Al1 Li1 O6 Ti2 (Pmm2, No. 25) | GGA-PBEsol (remark: doubtful) | effective mass of electrons 2.99 m_e